Computed values

* bare Ru(0001), bis(ethylbenzene)molybdenum adsorbed, 1.01 nm² cell: r²SCAN+rVV10 (remark: crowded by its periodic images; the adsorbed molecule has a nearly broken bond) change in the surface-normal dipole moment per cell on adsorption, positive if its positive end is on the vacuum side 0.97 e Å, ΔWF upon adsorption -1.78 eV, zero-point energy (ZPE) contribution to the adsorption energy -0.24 eV, harmonic entropy change of adsorption, ΔS_ads(250 °C, 1 bar) -204 J/(mol K)
* Al/W co-doped tetragonal ZrO₂ (P42/nmc) with 12.5% Al and 6.25% W on the cation sites, stress-free, one quasi-random Zr26Al4W2O64 cell: HSE06 hybrid DFT (remark: not checked against measurements; the tetragonal cell is distorted, and is tetragonal only on average) one third of the trace of the optical dielectric tensor 4.57
* Si(100)-(2×1), with one Cl on each dimer atom, one impact of a neutral 50 eV Ar atom, incident along the normal, on a line that passes 0.51 Å from Cl 1.9 Å above the top and 0.27 Å from Si at the top, slab at 0 K, depths below the host's highest atom, negative above it: r²SCAN molecular dynamics (remark: one trajectory, not a mean) PE gain (t = 0.8 fs) -0.01 eV, PE gain (t = 5 fs) 0.08 eV, PE gain (t = 9.2 fs) 1.14 eV, PE gain (t = 13.5 fs) 7.67 eV, PE gain (t = 18.7 fs) 22.86 eV, PE gain (t = 27.9 fs) 5.30 eV
* gas-phase electron-impact dissociative ionization GeH₂(OH) + e⁻ → OH⁺ + GeH₂ + 2e⁻: PBE0-D3(BJ)//ωB97X-D3(BJ) (remark: not checked against measurements) reaction threshold energy from thermochemistry at 0 K 16.12 eV
* short-circuited TiN(111)/Pca2_1-Hf₀.₅Zr₀.₅O₂(001)/TiN(111) heterostructure with each electrode terminated by its Ti plane, 8 cation planes thick, ordered alloy, rock-salt TiN strained to fit the film, abrupt single-domain model, polarization counted from cubic fluorite, with Ti in place of all the outermost cations at its top interface: RPBE on r²SCAN+rVV10 geometries (remark: not checked against measurements; sensitive to spin; such voltages were far off in lab checks, mostly with the wrong sign) built-in potential at zero displacement field (top minus bottom electron barrier) 0.31 V
* one Cr adatom on free-standing monolayer h-BN with a four-atom hole (one N and its three neighbours) whose 6 rim atoms each carry one H: rev-vdW-DF2 on r²SCAN+rVV10 geometries (remark: the same calculation in r2SCAN+rVV10 missed its lab check) −ΔE_ads at the most stable site, relative to the free atom 0.29 eV, transition-state energy relative to the isolated atom, for passage through the sheet 0.76 eV, energy relative to an adatom on the pristine sheet at its deepest site -0.05 eV, transition-state energy of through-layer migration, adatom on the pristine layer as reference 1.01 eV
* C₆H₉N₃O₂ (solvent: water), singlet, protonated at amine N and ring N; ligand, in any protonation state: L-histidinate: B3LYP-D4/C-PCM with no outer waters distance from the most positive H to its bonded N atom 1.027 Å, zero-point vibrational energy 424.7 kJ/mol
* fluorinated α-Al2O3(0001), with 15.3 bridging F per nm², after adsorbing 1.5 HF per nm², 1.37 nm² cell: rev-vdW-DF2//r²SCAN+rVV10 (remark: a rebuilt layer, which a real surface needn't reach) surface-modification-induced change in vacuum level relative to the electrostatic potential at the slab center -0.69 eV
* Si dangling bond back-bonded to two Si and one O near the interface of the HfO₂/SiO₂/Si(001) stack, 0.6 Å into the Si from interface 1, the upper (001) face of Si against SiO2, total charge 0, reaction: Si-H → bare Si + H in a nearby bond: HSE06 + transition-state theory with a kT/h prefactor (remark: one path at one site in one model; this method missed its lab check) log10(k_f/s⁻¹) with zero-point energy correction at 125 °C -25.4, log10(k_f/s⁻¹) with zero-point energy correction at 400 °C -9.5
* formation of CH₃CH(CH₃)CH₃* and RuCl(CO)₃* from Ru(CH₃CH(CH₂)CH₃)Cl(CO)₃* and H* on the Al termination of RuAl(100): optB88-vdW//rev-vdW-DF2 (remark: this method puts whole depositions too far uphill) ΔE_rxn (species adsorbed separately) -0.75 eV
* HfCp2Me2 adsorbed on bare TiN(100), coverage 0.86 per nm², intact: vdW-DF2 (remark: the same calculation in r2SCAN+rVV10 missed its lab check) E_ad (negative values indicate attraction to the surface) -0.67 eV
* gas-phase EI fragmentation FeOF + e⁻ → [FeF]⁺ + O + 2e⁻: CCSD(T)//ωB97X-D3(BJ) (remark: not checked against measurements; some of this molecule's thresholds have a large triples correction; a ground state's spin is unsure) reaction threshold energy from thermochemistry at 0 K 12.87 eV
* Al (Fm3̄m, no. 225), Fᵢ migration, under 1 bar each of HF and H2, as if the solution stayed dilute and no compound formed: r²SCAN+rVV10 + harmonic transition-state theory on rescaled r²SCAN geometries and vibrations (remark: not checked against measurements) base-10 logarithm of the permeability in atoms per meter per second at 100 °C 2.9, base-10 logarithm of the permeability in atoms per meter per second at 400 °C 9.7, base-10 logarithm of the permeability in atoms per meter per second at 800 °C 13.0
* gaseous GaMe2(O2CH), name: (formato)dimethylgallium: PBE0-D3(BJ)//ωB97X-D3(BJ) (remark: not checked against measurements) vertical ionization energy 9.96 eV, AIE 9.10 eV, EA_ad (rearranged anion structure) 0.08 eV, VDE of the rearranged anion 1.81 eV
* P in place of one Ni atom 0.7 Å below the Ni-terminated δ-Ni2Si(100) surface, axes b < a < c: RPBE on rescaled rev-vdW-DF2 geometries (remark: the same calculation in rev-vdW-DF2 missed its lab check on pure metals; the clean slab may be magnetic) E_f(P_Ni) vs. PH₃(g) − 3/2 H₂(g) and FM solid Ni 0.43 eV
* Σ41 (443)[1-10] symmetric tilt grain boundary in bcc W: r2SCAN meta-GGA r_max of interstitial sites (site centre to nearest nucleus) 2.20 Å
* wurtzite GaN with Mg on 25% of the cation sites and Si on 25% of the cation sites, stress-free, one quasi-random Ga24Mg12Si12N48 cell: GGA-PBEsol (remark: the same calculation in r2SCAN+rVV10 missed its lab check) ion-clamped dielectric constant perpendicular to c 5.26, ε_zz^∞ (z ∥ c) 5.44
* bare CoSi2(111), ending in a Si-Co-Si trilayer, Si atom (in ClHSi; bonded to H and Cl, and to Co and Si of the surface) of reacted SiH2Cl2 (split into ClH2Si (on Co and Si) and Cl (on Co and Si)), coverage 0.91 per nm²: RPBE ΔSCF on r²SCAN+rVV10 geometries (remark: its lab check passed, but had no case like this; other products may be lower) Si 2p3/2 XPS peak position on a Fermi-referenced binding-energy scale calibrated with one measured line 100.58 eV, silicon 2p3/2 core-electron binding energy shift (ΔCEBE) from the same level in the substrate 1.09 eV
* gas-phase reaction Zr(N(CH3)2)4 + cyclo[OSiH2OSiH2] → Zr(OSiH2OSiH2N(CH3)2)(N(CH3)2)3, second reactant: a molecular model of a siloxane ring of two Si; surface modeled: silica: transition-state theory with Eckart tunneling on ωB97M-V//ωB97X-D3(BJ) (remark: not checked against measurements; in ωB97M-V at 300 °C it's limited by collisions, so only an upper bound; overstated, as the saddle lies below the reactants) log10 k at 100 °C (high-pressure limit, k in cm³ molecule⁻¹ s⁻¹) -9.6, log10 k at 200 °C (high-pressure limit, k in cm³ molecule⁻¹ s⁻¹) -9.5, log10 k at 300 °C (high-pressure limit, k in cm³ molecule⁻¹ s⁻¹) -9.5, log10 k at 400 °C (high-pressure limit, k in cm³ molecule⁻¹ s⁻¹) -9.4
* bare cubic TaN(100), distorted, intact adsorbed SiH4, coverage 0.65 per nm²: r²SCAN on r²SCAN+rVV10 geometries (remark: the thin slab distorts; the surface is metastable, as it has a lower form; at best metastable, as a reacted form is lower) post-adsorption work function φ 3.33 eV
* polar orthorhombic ZrO₂ whose cation sites are 6.25% Gd and 3.12% Ti, with 1.56% of the O sites vacant to compensate, stress-free, one quasi-random Zr29Gd2TiO63 cell, single domain, axis 1 the long one and 3 along the polarization as counted from fluorite: r²SCAN+rVV10 (remark: not checked against measurements) elastic constant C44 77 GPa, elastic constant C55 72 GPa, elastic constant C66 109 GPa
* monoclinic ZrO₂ (P21/c) alloyed with Sn at 6.25% of the metal sites, stress-free, one quasi-random Zr30Sn2O64 cell: r²SCAN+rVV10 average Born effective charge of Sn 4.61 e, average Born effective charge of Zr 5.29 e, average Born effective charge of O -2.62 e
* anatase TiO₂ co-doped with 1 B substituting for Ti and 1 interstitial H per 8 formula units, lowest arrangement found, stress-free, space group P1, the ideal anatase cell's axes a ≤ b, single domain at 0 K and fixed strain: DFT-LDA (remark: the same calculation in r2SCAN+rVV10 missed its lab check; the cell is polar, so this may be a frozen ferroelectric's response) b-axis relative permittivity between −1 and +1 MV/cm 44.2, ΔP_b at 1 MV/cm (stiffer polarity) 3.78 μC/cm², b-axis energy storage density (ESD) at 1 MV/cm in the stiffer sense 1.87 J/cm³, P(1 MV/cm) − P(0) along the softer sense of b 3.87 μC/cm², dielectric energy density at 1 MV/cm applied in the more easily polarised sense of the b axis 1.93 J/cm³
* nitrogen vacancy (V_N) in the vicinity of the Si₂N₂O/Si(001) interface, 1.4 Å into the amorphous Si2N2O from interface 1, total charge +1, reaction: among the atoms of the N vacancy + H2, a step that breaks N-Si, Si-Si and H-H and forms Si-H and Si-H: r2SCAN meta-GGA (remark: one path at one site in one model; a more direct path may be much lower; not checked against measurements) activation energy of the forward reaction 0.95 eV, reverse activation energy 1.20 eV